Calculated properties

UHICl (R3m) by r²SCAN+rVV10 => minimum U–H interatomic distance 2.32 angstrom, minimum U–Cl interatomic distance 2.89 angstrom, minimum H–I interatomic distance 3.16 angstrom
La2OSe2 (Pnma) by r²SCAN+rVV10 => elastic stiffness constant C44 25.2 GPa, elastic stiffness constant C55 21.8 GPa, elastic stiffness constant C66 17.1 GPa
Hf4Co7Ge6 (Im-3m) by r²SCAN => Hf-site V_zz 35.8 ×10²¹ V/m², Hf-site field-gradient asymmetry parameter 0.01, magnitude of e²qQ/h at the Hf site 2918 MHz, highest Hf NQR frequency 625 MHz, Ge-site V_zz 5.11 ×10²¹ V/m², Ge-site field-gradient asymmetry parameter 0.00
CdCe₃K₃S₈ (C2/m) by r²SCAN+rVV10 => magnetic polarization J 0.027 T, spin polarisation at the Fermi level 100 %
MnAu2Zn3 (Cmmm) by r²SCAN => DOS(E_F) (with SOC) 0.29 per eV per atom
CuLaCa₂Se₄ (Cmcm) by HSE06 => calculated band gap 1.64 eV
AuPdRhTi (Pmmm) by r²SCAN => mean Ti Bader volume 9.5 Å³, mean Rh Bader volume 16.6 Å³, mean Pd Bader volume 15.9 Å³, mean Au Bader volume 18.2 Å³
β-Pd₃Mg by r²SCAN => Im ε_inter at ħω = 3 eV 10, Im ε_inter at ħω = 5 eV 4.5
ZrNiZn2 (F-43m) by r²SCAN => E_form -0.34 eV atom⁻¹
LiTlSnBr6 (P-31c) by r²SCAN+rVV10 => energy above hull (E_hull) 51 meV/atom, atomization energy per atom 2.82 eV atom⁻¹, ρ 4.62 g/cm³, spin-orbit-corrected formation energy per atom -0.979 eV atom⁻¹
YAsSe (Pnma) by r²SCAN => average partial charge on yttrium by Bader partitioning 1.89 e, average partial charge on arsenic by Bader partitioning -0.59 e, average partial charge on selenium by Bader partitioning -1.30 e
TlRb₂Sb₂ (C2/m) by r²SCAN+rVV10 => centroid of the occupied Sb 5s PDOS (E_F = 0) -8.83 eV, occupation n_5p per Sb atom 3.8, centroid of the occupied Sb 5p PDOS (E_F = 0) -1.94 eV
Al₂EuGe₂ (P3̄m1) by r²SCAN => bulk elastic modulus 63 GPa
InCuSc (P6̄m2) by r²SCAN => Im ε_inter at ħω = 0.5 eV 7.6, Im ε_inter at ħω = 0.75 eV 11, Im ε_inter at ħω = 1 eV 32, Im ε_inter at ħω = 1.25 eV 29, Im ε_inter at ħω = 1.5 eV 20, Im ε_inter at ħω = 2 eV 11
ordered PbTe₀.₈S₀.₂ (R3̄m) by r²SCAN+rVV10 shifted to the HSE06 gap => calculated absorption threshold measured from the band-gap energy 0.26 eV, direct absorption onset at α = 10 μm⁻¹ 1.69 eV, α_dir(589 nm) 54 per μm, ideal solar cell efficiency for a 0.5 μm thick absorber with direct absorption only 25.3 %
Al₃MgY₂ (P6₃/mmc) by r²SCAN => occupation n_4d per Y atom 2.2, centroid of the occupied Y 4d PDOS (E_F = 0) -1.71 eV, occupation n_3p per Al atom 2.5, centroid of the occupied Al 3p PDOS (E_F = 0) -2.71 eV
RhNiCa₂O₆ (P2₁/c) by r²SCAN+U => minimum Rh–O interatomic distance 1.93 angstrom, minimum Ni–O interatomic distance 2.01 angstrom, minimum Ca–O interatomic distance 2.30 angstrom
kambaldaite (NaNi₄(CO₃)₃(OH)₃·3H₂O) by r²SCAN+U+rVV10 => average partial charge on sodium by Bader partitioning 0.89 e, average partial charge on nickel by Bader partitioning 1.38 e, average partial charge on hydrogen by Bader partitioning 0.61 e, average partial charge on carbon by Bader partitioning 2.36 e, average partial charge on oxygen by Bader partitioning -1.27 e
C₁₂H₂₂Cl₂CoN₂O₁₂ (P1̄) by r²SCAN+U+rVV10 => magnetic polarization J 0.071 T
SmKS₂ (R3̄m) by r²SCAN+rVV10 shifted to the HSE06 gap => long-wavelength index of refraction 2.16, high-frequency dielectric constant 4.69, optical constant n at 589 nm 2.27, birefringence Δn at long wavelengths 0.112, Δn at 589 nm 0.141, Abbe no. 15
In₂MnBr₆Cl₂ (C2/m) by r²SCAN+U+rVV10 => ⟨μ_spin(Mn)⟩ including induced moments 5 μ_B
NpCaSr₂O₆ (P2₁/c) by r²SCAN+U => Sr-site V_zz -5.09 ×10²¹ V/m², Sr-site field-gradient asymmetry parameter 0.34, magnitude of e²qQ/h at the Sr site 37.6 MHz, highest Sr NQR frequency 6.20 MHz, Ca-site V_zz 0.67 ×10²¹ V/m², Ca-site field-gradient asymmetry parameter 0.95
Ti₂PdS₄ (Fd3̄m) by r²SCAN => absorption cross section per unit volume of a small sphere in water from 400 to 700 nm 23 μm²/μm³, absorption cross section per unit volume of a small sphere in water from 700 to 1350 nm 5.5 μm²/μm³
Ag₂Mg₂Y (P3̄m1) by r²SCAN => width of the hyperbolic frequency range 0.00 eV, mean ε2 over 800–2500 nm (interband only, no Drude term) 20
Zn₃AuRh₂Zr₃ (P6̄2m) by r²SCAN => E_form -0.65 eV atom⁻¹
ZnNiCo₂C (P4/mmm) by r²SCAN => V/N 10.5 A^3/atom
TiPtZn (P-62m) by r²SCAN => real relative permittivity (n² − k²) at 633 nm -0.22, imaginary part of the relative permittivity at 633 nm 27
ZnPd2PtO6 (Cmmm) by r²SCAN => ρλ along the worst axis 613 ×10⁻¹⁶ Ω m²
Rh₂Sr (P6₃/mmc) by r²SCAN => E_form -0.27 eV atom⁻¹
Ga₂Ti₆As (P6̄2m) by r²SCAN => N(E_F) 0.76 per eV per atom
Ni₁₄CrGe (P4/mmm) by r²SCAN => occupation n_3d per Cr atom 5.0, centroid of the occupied Cr 3d PDOS (E_F = 0) -2.60 eV, occupation n_3d per Ni atom 8.8, centroid of the occupied Ni 3d PDOS (E_F = 0) -2.31 eV, occupation n_4s per Ge atom 1.5, centroid of the occupied Ge 4s PDOS (E_F = 0) -10.16 eV
UPb₃Tl₂Te₆ (C2/m) by r²SCAN+rVV10 => occupied Te 5p band centre relative to the VBM -2.07 eV